[ωB97M-V/SMD//B3LYP-D4] first transition state in the aqueous cleavage of the Si-F bond of Si(OSiH3)(OH)2-F (a cluster model of fluorinated SiO2) by OH⁻, 3 further explicit waters, etchant at 1 mol/L, associative path; at this point: Si-O forms and 2 H transfers: Wiberg bond order between the central Si and the leaving F = 0.53, net atomic charge of the silicon centre from intrinsic atomic orbitals = 1.92 e, partial charge on the leaving fluorine from intrinsic atomic orbital analysis = -0.64 e, Wiberg bond index of the forming Si–O bond = 0.28
[ωB97M-V/SMD//B3LYP-D4] third transition state in the aqueous cleavage of the Si-F bond of Si(OSiH3)3-F (a cluster model of fluorinated SiO2) by water (helped by NH4⁺), 3 further explicit waters, etchant at 1 mol/L, associative path; at this point: Si-F breaks: Wiberg bond order between the central Si and the leaving F = 0.16, net atomic charge of the silicon centre from intrinsic atomic orbitals = 1.91 e, partial charge on the leaving fluorine from intrinsic atomic orbital analysis = -0.64 e
[ωB97M-V/SMD//B3LYP-D4] first transition state in the aqueous cleavage of the Si-F bond of Si(OSiH3)3-F (a cluster model of fluorinated SiO2) by H3PO4, 3 further explicit waters, etchant at 1 mol/L, associative path; at this point: Si-O forms: Wiberg bond order between the central Si and the leaving F = 0.55, net atomic charge of the silicon centre from intrinsic atomic orbitals = 1.93 e, partial charge on the leaving fluorine from intrinsic atomic orbital analysis = -0.60 e, Wiberg bond index of the forming Si–O bond = 0.23
[ωB97M-V/SMD//B3LYP-D4] the intermediate in the aqueous cleavage of the Si-F bond of SiH3-F by acid hydrolysis with H3O⁺, 3 further explicit waters, etchant at 1 mol/L, associative path; at this point: adduct: Wiberg bond order between the central Si and the leaving F = 0.52, net atomic charge of the silicon centre from intrinsic atomic orbitals = 1.07 e, partial charge on the leaving fluorine from intrinsic atomic orbital analysis = -0.65 e, Wiberg bond index of the newly formed Si–O bond = 0.23